Computed values

Task: estimate the optB88-vdW result for C<sub>4</sub>TaTi<sub>7</sub> (R3m).
Answer: E<sub>form</sub> -0.7 eV per atom

Task: estimate the r²SCAN result for Ba<sub>2</sub>BiF<sub>2</sub>SbZn<sub>2</sub> (P4mm).
Answer: E<sub>form</sub> -2.0 eV per atom

Q: What does SevenNet-0 (machine-learned potential) give for Cu<sub>3</sub>Ni (Pm-3m)?
A: The E<sub>form</sub> is 0.0 eV per atom.

Q: What does SevenNet-l3i5 (machine-learned potential) give for MgZnSeTe (R3m)?
A: The E<sub>form</sub> is -0.8 eV per atom.

Q: What does r2SCAN+D3(BJ)-ATM give for AsBa<sub>3</sub>BiOSr (Imm2)?
A: The E<sub>form</sub> is -1.8 eV per atom.

Q: What does PET-OMat-S (machine-learned potential) give for ordered Ta<sub>0.5</sub>Nb<sub>2.5</sub>Ru (I4/mmm)?
A: The E<sub>form</sub> is -0.2 eV per atom.

Q: What does HSE06 give for AlO<sub>4</sub>Ta (F-43m) (remark: doubtful: it includes the strain energy of another functional's geometry)?
A: The E<sub>form</sub> is -3.0 eV per atom.

Task: estimate the r2SCAN+SOC result for BaZn<sub>2</sub> (P6/mmm).
Answer: E<sub>form</sub> -0.2 eV per atom

Task: estimate the PBEsol result for Pb<sub>3</sub>S<sub>3</sub>SeSn (R3m).
Answer: E<sub>form</sub> -0.5 eV per atom

Task: estimate the SevenNet-l3i5 (machine-learned potential) result for AgCu<sub>2</sub>Hf<sub>3</sub> (P4/mmm).
Answer: E<sub>form</sub> -0.1 eV per atom

Task: estimate the PBEsol result for GaIn<sub>3</sub>N<sub>3</sub>Sb (Cm).
Answer: E<sub>form</sub> 0.2 eV per atom

Task: estimate the r²SCAN result for BaAgAuF6 (C2, no. 5).
Answer: E<sub>form</sub> -2.2 eV per atom

Q: What does PBEsol give for BaFGaSi (P4/nmm)?
A: The E<sub>form</sub> is -1.6 eV per atom.

Task: estimate the PBEsol result for N<sub>3</sub>Zr<sub>4</sub> (Cmmm).
Answer: E<sub>form</sub> -1.7 eV per atom

Q: What does r²SCAN give for CoIr<sub>2</sub>Si<sub>6</sub> (P-3m1)?
A: The E<sub>form</sub> is -0.5 eV per atom.

Q: What does r²SCAN give for NiSi<sub>2</sub>Zr (P4mm)?
A: The E<sub>form</sub> is -0.5 eV per atom.